Computed values

* Sr2ScAg3Sb4 [P-4m2]: r2SCAN+rVV10 Sc 3d electron count per atom (filled states) 1.9, EF-referenced center of mass of the occupied Sc 3d partial DOS -2.16 eV, Ag 4d electron count per atom (filled states) 9.8, EF-referenced center of mass of the occupied Ag 4d partial DOS -5.66 eV, Sb 5s electron count per atom (filled states) 1.7, EF-referenced center of mass of the occupied Sb 5s partial DOS -9.97 eV
* LaMg2Ag2In2 [R-3m]: r2SCAN In 5s electron count per atom (filled states) 1.4, EF-referenced center of mass of the occupied In 5s partial DOS -5.58 eV, In 5p electron count per atom (filled states) 2.9, EF-referenced center of mass of the occupied In 5p partial DOS -1.87 eV
* Lu5NiPb3 [P6_3/mcm]: r2SCAN Pb 6s electron count per atom (filled states) 1.4, EF-referenced center of mass of the occupied Pb 6s partial DOS -9.20 eV, Pb 6p electron count per atom (filled states) 3.1, EF-referenced center of mass of the occupied Pb 6p partial DOS -2.48 eV
* Cd7P10 [Fdd2]: r2SCAN Cd 4d electron count per atom (filled states) 10, centroid of the occupied Cd 4d PDOS (E_VBM = 0) -8.49 eV, P 3p electron count per atom (filled states) 4.0, centroid of the occupied P 3p PDOS (E_VBM = 0) -3.12 eV
* Zr6CoNi [Amm2]: r2SCAN Zr 4d electron count per atom (filled states) 3.1, EF-referenced center of mass of the occupied Zr 4d partial DOS -1.60 eV, Co 3d electron count per atom (filled states) 7.9, EF-referenced center of mass of the occupied Co 3d partial DOS -1.95 eV, Ni 3d electron count per atom (filled states) 8.8, EF-referenced center of mass of the occupied Ni 3d partial DOS -2.55 eV
* ZrTiSbP [P-6m2]: r2SCAN Sb 5p electron count per atom (filled states) 3.6, EF-referenced center of mass of the occupied Sb 5p partial DOS -2.92 eV, P 3p electron count per atom (filled states) 3.8, EF-referenced center of mass of the occupied P 3p partial DOS -4.02 eV
* Sc2RhIn8 [P4/mmm]: r2SCAN Sc 3d electron count per atom (filled states) 2.0, EF-referenced center of mass of the occupied Sc 3d partial DOS -1.82 eV, Rh 4d electron count per atom (filled states) 8.5, EF-referenced center of mass of the occupied Rh 4d partial DOS -2.64 eV, In 5s electron count per atom (filled states) 1.1, EF-referenced center of mass of the occupied In 5s partial DOS -5.94 eV
* bromargyrite (AgBr): r2SCAN Ag 4d electron count per atom (filled states) 9.9, centroid of the occupied Ag 4d PDOS (E_VBM = 0) -2.51 eV, Br 4p electron count per atom (filled states) 5.5, centroid of the occupied Br 4p PDOS (E_VBM = 0) -2.96 eV
* SnBi [C2/m]: r2SCAN+rVV10 Sn 5s electron count per atom (filled states) 1.6, EF-referenced center of mass of the occupied Sn 5s partial DOS -6.87 eV, Sn 5p electron count per atom (filled states) 2.4, EF-referenced center of mass of the occupied Sn 5p partial DOS -3.08 eV, Bi 6s electron count per atom (filled states) 1.8, EF-referenced center of mass of the occupied Bi 6s partial DOS -10.89 eV
* RbLaSnSe3 [P2_1/m]: r2SCAN+rVV10 Rb 4p electron count per atom (filled states) 6.0, centroid of the occupied Rb 4p PDOS (E_VBM = 0) -11.06 eV, La 5d electron count per atom (filled states) 1.8, La 4f electron count per atom (filled states) 0.2, centroid of the occupied La 4f PDOS (E_VBM = 0) -1.36 eV, Sn 5s electron count per atom (filled states) 1.7
* Ca2IrCuN [P4/mmm]: r2SCAN Ir 5d electron count per atom (filled states) 7.8, EF-referenced center of mass of the occupied Ir 5d partial DOS -3.05 eV, Cu 3d electron count per atom (filled states) 9.9, EF-referenced center of mass of the occupied Cu 3d partial DOS -2.46 eV, N 2p electron count per atom (filled states) 4.4, EF-referenced center of mass of the occupied N 2p partial DOS -5.34 eV
* RbLiAgBr3 [P2_1/m]: r2SCAN+rVV10 Rb 4p electron count per atom (filled states) 6.0, centroid of the occupied Rb 4p PDOS (E_VBM = 0) -9.81 eV, Ag 4d electron count per atom (filled states) 9.9, centroid of the occupied Ag 4d PDOS (E_VBM = 0) -2.05 eV, Br 4p electron count per atom (filled states) 5.7, centroid of the occupied Br 4p PDOS (E_VBM = 0) -1.91 eV
* OsSi2 [Cmce]: r2SCAN Os 5d electron count per atom (filled states) 7.3, centroid of the occupied Os 5d PDOS (E_VBM = 0) -3.30 eV, Si 3p electron count per atom (filled states) 2.7, centroid of the occupied Si 3p PDOS (E_VBM = 0) -4.92 eV
* Ag3RuF7 [Cm]: r2SCAN Ag 4d electron count per atom (filled states) 9.9, centroid of the occupied Ag 4d PDOS (E_VBM = 0) -1.64 eV, Ru 4d electron count per atom (filled states) 5.7, centroid of the occupied Ru 4d PDOS (E_VBM = 0) -2.92 eV, F 2p electron count per atom (filled states) 5.6, centroid of the occupied F 2p PDOS (E_VBM = 0) -4.91 eV
* LaAsSe [Pnma]: r2SCAN+rVV10 Se 4p electron count per atom (filled states) 4.6, EF-referenced center of mass of the occupied Se 4p partial DOS -2.30 eV
* HgIn2Se3 [C2/m]: r2SCAN+rVV10 Hg 5d electron count per atom (filled states) 9.9, centroid of the occupied Hg 5d PDOS (E_VBM = 0) -6.33 eV, In 5s electron count per atom (filled states) 1.1, centroid of the occupied In 5s PDOS (E_VBM = 0) -5.60 eV, In 5p electron count per atom (filled states) 1.7, Se 4p electron count per atom (filled states) 4.6
* ScRh2Al [Fm-3m]: r2SCAN Sc 3d electron count per atom (filled states) 1.8, EF-referenced center of mass of the occupied Sc 3d partial DOS -3.06 eV, Rh 4d electron count per atom (filled states) 8.4, EF-referenced center of mass of the occupied Rh 4d partial DOS -3.08 eV, Al 3p electron count per atom (filled states) 2.2, EF-referenced center of mass of the occupied Al 3p partial DOS -3.64 eV
* C12H18O5 [P-1]: r2SCAN+rVV10 C 2p electron count per atom (filled states) 2.8, centroid of the occupied C 2p PDOS (E_VBM = 0) -4.33 eV, H 1s electron count per atom (filled states) 0.7, centroid of the occupied H 1s PDOS (E_VBM = 0) -4.59 eV, O 2p electron count per atom (filled states) 4.4, centroid of the occupied O 2p PDOS (E_VBM = 0) -3.90 eV
* Y10Al3Bi3 [P-62m]: r2SCAN Y 4d electron count per atom (filled states) 2.0, EF-referenced center of mass of the occupied Y 4d partial DOS -1.54 eV, Al 3p electron count per atom (filled states) 2.6, EF-referenced center of mass of the occupied Al 3p partial DOS -1.29 eV, Bi 6s electron count per atom (filled states) 1.6, EF-referenced center of mass of the occupied Bi 6s partial DOS -11.48 eV
* Ta2Te3S [P-1]: r2SCAN+rVV10 Ta 5d electron count per atom (filled states) 4.0, EF-referenced center of mass of the occupied Ta 5d partial DOS -2.69 eV, Te 5s electron count per atom (filled states) 1.8, EF-referenced center of mass of the occupied Te 5s partial DOS -11.21 eV, Te 5p electron count per atom (filled states) 4.2, EF-referenced center of mass of the occupied Te 5p partial DOS -2.81 eV
* VMnPd4 [Pmmm]: r2SCAN V 3d electron count per atom (filled states) 3.7, EF-referenced center of mass of the occupied V 3d partial DOS -1.79 eV, Mn 3d electron count per atom (filled states) 5.4, EF-referenced center of mass of the occupied Mn 3d partial DOS -3.26 eV, Pd 4d electron count per atom (filled states) 9.3, EF-referenced center of mass of the occupied Pd 4d partial DOS -3.10 eV
* MnAu6Zn2 [C2/m]: r2SCAN Mn 3d electron count per atom (filled states) 5.5, EF-referenced center of mass of the occupied Mn 3d partial DOS -3.52 eV, Au 5d electron count per atom (filled states) 9.8, EF-referenced center of mass of the occupied Au 5d partial DOS -4.74 eV, Zn 3d electron count per atom (filled states) 10, EF-referenced center of mass of the occupied Zn 3d partial DOS -7.73 eV
* CsRb2EuF6 [C2/m]: r2SCAN Cs 5p electron count per atom (filled states) 5.9, centroid of the occupied Cs 5p PDOS (E_VBM = 0) -6.27 eV, Rb 4p electron count per atom (filled states) 6.0, centroid of the occupied Rb 4p PDOS (E_VBM = 0) -8.96 eV, Eu 5d electron count per atom (filled states) 1.0, centroid of the occupied Eu 5d PDOS (E_VBM = 0) -3.02 eV
* Ba2Ni3As4 [Fmmm]: r2SCAN As 4p electron count per atom (filled states) 4.0, EF-referenced center of mass of the occupied As 4p partial DOS -2.97 eV